Calculations on NiPt2Sc in P4/mmm with GGA-PBEsol yield an enthalpy of formation of -0.89 eV atom⁻¹.
With GGA-PBEsol, we obtain for Y2DySi6 in R-3m an enthalpy of formation of -0.64 eV atom⁻¹.